| crystal | space group | case | method | remark | result |
|---|---|---|---|---|---|
| HCOOH* → CHOH* + O* on Ir(111) already carrying 11.6 × 10¹⁴ F adatoms/cm² | - | surface cell area 1.03 nm² | rev-vdW-DF2 | - | dTS(O-C), breaking bond 1.91 angstrom; magnitude of the TS imaginary frequency with the slab atoms held fixed 351 cm-1; q_Bader(ads) at the TS -0.29 e; ZPE correction to the forward barrier -0.06 eV |
| a single H adatom on monolayer WSe2 | - | - | r²SCAN+rVV10 | not checked against measurements | adatom adsorption energy E_ads (gas-phase atom as zero, negative if bound) -0.928 eV |
| a 5-atom W cluster on α-cristobalite SiO2(101) with 4.9 F per nm² | - | lowest heaped or upright form | r²SCAN+rVV10 | - | r_min(W-W) within the cluster 2.29 angstrom; d_min(F_surf) 2.12 angstrom; net Bader charge of the cluster 1.02 e; net Hirshfeld spin moment of the cluster 0.0 μ_B; adhesion energy of the cluster to the support, without cluster relaxation energy (positive = attractive) 2.76 eV |
| SiH2F/Rh(211) adsorption system | - | - | rev-vdW-DF2 | this method missed its lab check; a bond is so stretched that an adsorbate may be little more than its pieces; some starts fell apart, so it may be short-lived | ΔEf (vs. HF(g), SiH4(g), H2(g)) -3.04 eV |
| InAs | F-43m, no. 216 | full screw dislocation, 1/2⟨110⟩ dislocation, line along ⟨110⟩, most stable core structure found, dipole array with a core–core distance of 21 Å | HSE06 on r²SCAN geometries | not checked against measurements; a split core, whose energy depends on the cell; the lowest core is split in two, so its energy depends on the cell | dislocation line energy (core + elastic) 0.599 eV/Å |
| gaseous TeF5 | - | name: tellurium pentafluoride | CCSD(T)//ωB97X-D3(BJ) | - | adiabatic electron affinity 5.21 eV |
| gaseous Ta(NMe2)3 | - | name: tris(dimethylamido)tantalum | ωB97M-V//ωB97X-D3(BJ) | the ion is at best metastable | contribution of tantalum 5d atomic orbitals to the molecular orbital holding the excess electron in the relaxed anion 43 %; contribution of tantalum 6s atomic orbitals to the molecular orbital holding the excess electron in the relaxed anion 37 %; portion of the geometry-optimised anion's extra-electron orbital falling outside the shells occupied in the free atoms 12 %; √⟨r²⟩ of the excess-electron orbital at the anion's equilibrium structure 2.5 angstrom |
| single Na atom on unsupported 1H-phase WS2 monolayer with a W vacancy and three of the S atoms bonded to it also missing, cut from the upper face | - | landing site when arriving from above | r²SCAN+rVV10 | - | q_Bader(Na) 0.89 e; Hirshfeld atomic spin moment, Na 0.01 μ_B; net spin moment 1 μ_B; closest Na–S distance 2.94 angstrom; closest Na–W distance 3.27 angstrom |
| Al2Ti | Cmmm, no. 65 | Va_{Al}, Al at 2d, with b > a | RPBE + defect scattering theory | not checked against measurements | average residual resistivity per at.% over crystal directions, dilute limit 14.4 μΩ cm per at.% |
| bare Ru(0001) surface | - | reaction Hhfac → C5HF6O2* + H* (by C-H scission; Hhfac = hexafluoroacetylacetone (enol)), supercell area 1.01 nm², p_gas = 10 Pa | transition-state theory on optB88-vdW//r²SCAN+rVV10 | r2SCAN+rVV10 missed its lab check on sticking probabilities | Ea(from adsorbed state, 250 °C) in the Arrhenius rate law 0.66 eV; log10 of the first-order rate constant for reaction of the adsorbed species, in s⁻¹, at 250 °C 7.5; log10(k_rev/s⁻¹) at 250 °C 6.8; decadic logarithm of the reaction probability per incident molecule at 250 °C 0.0 |
| single W adatom on Ta(110) with 0.25 ML In substituted into the top layer | - | - | transition-state theory on RPBE with r²SCAN+rVV10's prefactor | not checked against measurements; the added element's arrangement is assumed; the prefactor is assumed, and may be tenfold off | per-path rate constant for adatom exchange with a surface atom at 25 °C 0.0073 s⁻¹; per-path rate constant for adatom exchange with a surface atom at 100 °C 6.1 s⁻¹; per-path rate constant for adatom exchange with a surface atom at 250 °C 13000 s⁻¹; per-path rate constant for adatom exchange with a surface atom at 400 °C 930000 s⁻¹ |
| hexagonal wurtzite Al0.67Sc0.33N(0001) slab between the Ti-terminated (111) surfaces of two TiC electrodes shorted together | - | 8 cation monolayers, zigzag-chain minority-cation order, rs-TiC epitaxially strained to the film, abrupt interfaces, single-domain state, values for the interface that P points toward | r²SCAN+rVV10 | not checked against measurements; the electrode is strained by up to 7.1% | area-normalised count of contacts from film scandium to electrode titanium 10.9 per nm²; minimum Sc(film)–Ti(electrode) interatomic distance d_min 3.06 angstrom; mean contact distance d(Sc_film–Ti_electrode) 3.06 angstrom |
| clean Si(001)-2x1, one Sb in the nearest non-bonded like site of the top layer | - | reaction GeH4(g) → GeH3* + H* (dissociative adsorption) at the two atoms of one dimer (bare Si and bare Si), 2.36 nm² surface cell | r²SCAN+rVV10 | - | r(Ge-Si), bond formed, in the product geometry 2.37 angstrom; r(H-Si), bond formed, in the product geometry 1.49 angstrom |
| SrPd5 | P6/mmm, no. 191 | monocrystalline with (10-11) top facet, current flow along [-12-10], zero surface specularity | r²SCAN + a Boltzmann size-effect model | not checked against measurements; its bulk resistivity comes from a calculation that missed its lab check | resistivity at 295 K for a film thickness of 5 nm 36.0 μΩ-cm; resistivity at 295 K for a film thickness of 10 nm 28.9 μΩ-cm; resistivity at 295 K for a film thickness of 20 nm 25.2 μΩ-cm |
| rutile modification of TiO2 | - | C2 phase, (111) film, 25% of the mismatch to SnO2 accommodated by strain | r²SCAN+rVV10 | not checked against measurements; its symmetry isn't settled | mean Ti–X distance (X = bonded atom) 1.959 angstrom; smallest nearest-neighbor distance around Ti 1.902 angstrom; effective number of nearest neighbors around Ti 5.9; largest Ti displacement magnitude u_max from ideal positions 0.08 angstrom; largest O displacement magnitude u_max from ideal positions 0.01 angstrom |
| amorphous Si28B24N54C8H10 cell representing SiBCN with 8 at.% H | - | reaction B-C + NH3 → B-NH2 + H-C of one molecule with one B-C bond, at one 1.64 Å bond picked for a low transition state and for a low product, with the attacked B bonded to 1 N and 2 C, and the leaving C to 2 B and 2 Si at angles of 91°, 117° and 121° to the bond | rev-vdW-DF2 on r²SCAN+rVV10 geometries | the same calculation in r2SCAN+rVV10 missed its lab check on reaction energies; the glass is a bond-switching model; this glass's gap and easiest reactions may be those of defects | product-state energy with the free molecule plus empty glass as the zero of energy (negative = more stable) -1.83 eV |
| reaction in water in which HO2⁻ oxidizes the Ge–Si bond of Ge(OSiH3)3-SiH3 (a molecular model of SiGe underneath its native oxide) | - | extra explicit H2O: 3, etchant: 1 mol/L, reaction type: multistep oxidation | ωB97M-V/SMD//B3LYP-D4 | this method missed its lab check | electronic energy of the fourth transition state relative to the separated reactants (Ge-O forms and O-O breaks) -89.6 kJ/mol; relative electronic energy of the product complex (separated reactants set to zero) -559.8 kJ mol⁻¹ |
| amorphous InGaZnO4 of low density (5.53 g/cm³) | - | O atom (of a hydroxyl; neighbours Zn at 1.96 Å (which has 5 O), Zn at 2.11 Å (5 O), In at 2.26 Å (5 O); H at 0.974 Å; 0.97 Å from the defect) at interstitial H (charge +1; as a hydroxyl; nearest metals Zn at 2.3 Å, Zn at 2.4 Å, In at 2.5 Å, Ga at 2.7 Å and Ga at 3.4 Å) | LAK ΔSCF on r²SCAN geometries | a learned potential made the glass; without the cell's charged background, about 0.2 eV higher per unit of positive charge | XPS chemical shift ΔEb of the O 1s level relative to its mean in the defect-free film 1.74 eV |
| GaN | - | Si_{i}, charge state +4 | PBEsol (partly with r²SCAN force constants) + T-matrix | not checked against measurements; the defect's scattering is probably a little low; a weak resonance can come from the cell's size | resonant frequency of phonon–defect scattering 2.7 THz |
| wurtzite BeO | P63mc, no. 186 | H_{O}, 1E20 defects/cm3 of charge -1, H shifted off its lattice site (interstitial-like, adjacent vacancy), phonon scattering by carriers not included | HSE06 (partly with r²SCAN force constants) + T-matrix and Boltzmann transport | the same calculation in r2SCAN missed its lab check on dopants that give free carriers; the defect's scattering is probably a little low | phonon thermal conductivity normal to the c-axis at 300 K 165 W/mK; lattice thermal conductivity along the c axis at 300 K 172 W/mK |
| gaseous SnF4(PMe3)⁺ | - | doublet, cation of: tetrafluoro(trimethylphosphine)tin | ωB97X-D3(BJ) | - | net Hirshfeld charge on the Sn atom 0.97 e; min. signed Hirshfeld charge on one F atom -0.24 e; highest net charge on an individual fluorine atom from Hirshfeld population analysis -0.20 e; Hirshfeld charge on the trimethylphosphine ligand 0.95 e; Hirshfeld atomic spin population of tin 0.04; minimum Hirshfeld atomic spin population ρs(F) 0.00 |
| a shorted capacitor of wurtzite AlN (0001) between Ag(110) electrodes | - | 8 cation planes thick, fcc Ag strained to fit the film, abrupt single-domain model | LDA on r²SCAN+rVV10 geometries | not checked against measurements; the electrode is strained by up to 7.0%; an electrode reconstructed | out-of-plane electric field in the film (negative when opposite to the polarization) -7.5 MV/cm |
| Si | - | vanadium at an interstitial site, charge +1, spin 2, about D2d symmetry, nucleus: Si with 4 Si at 2.35 to 2.36 Å, 5.95 Å from the atom with the most spin, mean of 8 alike | PBEsol on HSE06 geometries | the ground state is unsure; not a gapped ground state in this method | Voronoi atomic spin population ρ 0.013 electrons |
| reaction Zr(N(CH3)2)4* → Zr(N(CH3)2)3* + N(CH3)2* on Si-terminated ZrSi2(021) (axes c < a < b) | - | - | RPBE//rev-vdW-DF2 | this method puts whole depositions too far uphill | reaction energy E_rxn, non-interacting separate adsorbates -0.95 eV |
| gas-phase dissociative ionization e⁻ + tmeda → CH2NMe2⁺ + CH2NMe2 + 2 e⁻ | - | parent molecule: tetramethylethylenediamine | r²SCAN-D4//ωB97X-D3(BJ) | - | thermochemical onset at 0 K 8.33 eV |
| Mo | - | Cd_{Mo} | RPBE | the same calculation in PBEsol missed its lab check | relaxation volume 3.6 Å³; strain derivative of the formation energy under tensile biaxial strain in the (110) plane -62 meV/%; formation energy change per unit tensile strain under [100] uniaxial stress -28 meV/% |
| reaction CH3C(O)OOH + SiH2F(GeH3) → CH3COOH + SiHF(OH)(GeH3) in aqueous solution | - | in pure water, 1 M undissociated molecules, continuum solvation only | PBE0-D3(BJ)/SMD//B3LYP-D4 | checked against only a few measurements | free energy of reaction ΔGr (T = 25 °C) -434.1 kJ mol⁻¹ |
| corundum (Al2O3) | - | H_{i}–C_{Al} pair, charge state +2 | r²SCAN | - | 2-atom average of the O net atomic charge (Bader) at 3.1 Å from the defect center -1.66 e; Bader charge of one O atom 3.2 Å from the defect center -1.67 e; Bader charge of one Al atom 3.6 Å from the defect center 2.52 e; Bader charge of one O atom 4.1 Å from the defect center -1.67 e; 2-atom average of the O net atomic charge (Bader) at 4.2 Å from the defect center -1.67 e; Bader charge of one Al atom 4.6 Å from the defect center 2.50 e |
| gas-phase dissociation iPrNH2⁺ → NHiPr + H⁺ | - | parent molecule: isopropylamine | ωB97M-V//ωB97X-D3(BJ) | not checked against measurements | E_diss at 0 K 9.06 eV |
| AlN | P63mc, no. 186 | Al-site Sn at the (11-20) prism-plane stacking fault, 1/2[1-101] shift, net charge +1 in units of the elementary charge | HSE06 on r²SCAN geometries | not checked against measurements | segregation energy at the site closest to the fault plane (negative = bound) -0.050 eV |
| Ta2N | P-3m1, no. 164 | r²SCAN geometry | r²SCAN + spin-orbit coupling + Boltzmann transport with a constant mean free path | not checked against measurements | transverse Lorentz-force magnetoresistance Δρ/ρ (mean over three axes, B × MFP = 100 T nm) 1.0 %; transverse Lorentz-force magnetoresistance Δρ/ρ (mean over three axes, B × MFP = 1000 T nm) 26 %; longitudinal orbital magnetoresistance Δρ/ρ at Bℓ = 100 T nm, averaged over three axes 0.40 %; longitudinal orbital magnetoresistance Δρ/ρ at Bℓ = 1000 T nm, averaged over three axes 12 % |
| gas-phase reaction TaH3Cp2 → TaHCp2 + H2 | - | - | a collision-limit estimate on PBE0-D3(BJ) with Lindemann falloff | not checked against measurements; the products need a change of spin | log10 of the upper limit to the rate constant in s⁻¹ at 300 °C in 100 Pa of N2 5.7 |